First-principles data

one-shot HSE06 on r²SCAN+rVV10 orbitals and geometries gives a free-standing brookite TiO₂(100) slab with 3 cation layers (orientation given in the axes of a 9.2 × 5.4 × 5.1 Å cell, both faces clean) (remark: this method missed its lab check; the k-mesh can miss a band edge) an ionisation energy (from the bulk band edge, face with the higher vacuum level) of 8.90 eV and an ionisation energy (from the bulk band edge, face with the lower vacuum level) of 8.72 eV.

r²SCAN+rVV10 gives a free-standing (010) film of 6 cation layers cut from monoclinic (P21/c) HfO2 (with 1 × (O added as a peroxide) on each face per 26 Å² cell) (remark: the same calculation in HSE06 missed its lab check; the k-mesh can miss a band edge) an ionisation energy (from the bulk band edge, mean of both faces) of 8.16 eV.

one-shot HSE06 on r²SCAN+rVV10 orbitals and geometries predicts that a free-standing (101) film of 6 cation layers cut from polar orthorhombic (Pca21) Hf0.5Zr0.5O2 (polar axis c, Hf and Zr in alternate planes, with 1 × (F⁻ added on the positive face and O replaced by F on the negative face) per 37 Å² cell) (remark: this method missed its lab check; the k-mesh can miss a band edge) has an ionisation energy (from the bulk band edge, polarization's positive face) of 8.03 eV and an ionisation energy (from the bulk band edge, polarization's negative face) of 8.35 eV.

one-shot HSE06 on r²SCAN+rVV10 orbitals and geometries predicts that a freestanding (101)-oriented tetragonal ZrO₂ (P42/nmc) thin film with a thickness of 6 cation layers (3.6 × 3.6 × 5.2 Å cell setting, bare surfaces, 2 Zr replaced by La in the topmost cation layer and 1 O removed from the slab per 45 Å² cell) (remark: not checked against measurements; the k-mesh can miss a band edge) has an ionisation energy (face near the dopants) of 7.45 eV, an ionisation energy (far face) of 7.88 eV, an electron affinity (face near the dopants) of 1.93 eV, an electron affinity (far face) of 2.35 eV and a theoretical band gap (counting any surface states) of 5.53 eV.

r²SCAN+rVV10 predicts that a free-standing (011) slab of polar orthorhombic (Pca21) ZrO₂ with 8 cation layers (polar axis ∥ c, O→N substitution on the (+) face and H⁺ added on the (−) face, 1 each per cell (38 Å²)) (remark: not checked against measurements; sensitive to the arrangement of H; the k-mesh can miss a band edge) has an ionisation energy (polarization's positive face) of 5.87 eV, an ionisation energy (polarization's negative face) of 5.66 eV, an electron affinity (polarization's positive face) of 2.17 eV, an electron affinity (polarization's negative face) of 1.96 eV and a theoretical band gap (counting any surface states) of 3.70 eV.

one-shot HSE06 on r²SCAN+rVV10 orbitals and geometries predicts that an isolated AlN(101̄0) slab of 6 cation planes built from the P6_3mc wurtzite phase (ε_xx = ε_yy = +2%, clean slab) (remark: this method missed its lab check; the k-mesh can miss a band edge) has an ionisation energy (from the bulk band edge, mean of both faces) of 6.97 eV.

one-shot HSE06 on r²SCAN+rVV10 orbitals and geometries predicts that a free-standing (0001) film of 3 cation layers cut from wurtzite (P63mc) GaN (2×2 cell, with 3 × (OH⁻ added on the positive face and H⁺ added on the negative face) per 35 Å² cell) (remark: not checked against measurements; sensitive to the arrangement of H; the k-mesh can miss a band edge) has an ionisation energy (polarization's positive face) of 7.47 eV, an ionisation energy (polarization's negative face) of 5.05 eV, an electron affinity (polarization's positive face) of 4.14 eV, an electron affinity (polarization's negative face) of 1.71 eV and a theoretical band gap (counting any surface states) of 3.33 eV.

r²SCAN+rVV10 gives an m-HfO₂ (1̄11) slab in vacuum (P21/c, 6 cation layers) (no surface passivation, Be incorporated on Hf sites of the uppermost cation layer, 1 per 44 Å² cell along with 1 oxygen vacancy) (remark: not checked against measurements; the k-mesh can miss a band edge) an ionisation energy (face near the dopants) of 7.07 eV, an ionisation energy (far face) of 6.75 eV, an electron affinity (face near the dopants) of 2.97 eV, an electron affinity (far face) of 2.65 eV and a theoretical band gap (counting any surface states) of 4.10 eV.

one-shot HSE06 on r²SCAN+rVV10 orbitals and geometries predicts that an isolated ZnO(0001) slab of 3 cation planes built from the P6_3mc wurtzite phase ((2×2) cell, OH⁻(ads) on the (+) face, H⁺(ads) on the (−) face, 2 of each per 36 Å²) (remark: this method missed its lab check; sensitive to the arrangement of H; the k-mesh can miss a band edge) has an ionisation energy (from the bulk band edge, polarization's positive face) of 5.22 eV and an ionisation energy (from the bulk band edge, polarization's negative face) of 6.05 eV.

r²SCAN+rVV10 predicts that an isolated slab of 4 cation layers cleaved from bulk rutile SnO₂ (P42/mnm) along the (100) plane (bare surfaces) (remark: the same calculation in HSE06 missed its lab check; the k-mesh can miss a band edge) has an ionisation energy (from the bulk band edge, mean of both faces) of 8.32 eV.

r²SCAN+rVV10 gives a free-standing (101) film of 6 cation layers cut from tetragonal (P42/nmc) HfO2 (indexed on a 3.6 × 3.6 × 5.2 Å cell, bare, doped with 1 Ta for Hf and 1 N for O per 45 Å² cell, dopants in the outermost cation layer) (remark: not checked against measurements; the doped film is only metastable; the k-mesh can miss a band edge) an ionisation energy (face near the dopants) of 6.82 eV, an ionisation energy (far face) of 6.75 eV, an electron affinity (face near the dopants) of 2.81 eV, an electron affinity (far face) of 2.73 eV and a theoretical band gap (counting any surface states) of 4.01 eV.

one-shot HSE06 on r²SCAN+rVV10 orbitals and geometries gives a free-standing (0001) film of 6 cation layers cut from hexagonal (P-3m1) La2O3 (orientation given in the axes of a 3.9 × 3.9 × 6.1 Å cell, both faces clean) (remark: not checked against measurements; the k-mesh can miss a band edge) an ionisation energy (mean of both faces) of 6.43 eV, an electron affinity (mean of both faces) of 0.97 eV and a theoretical band gap (counting any surface states) of 5.46 eV.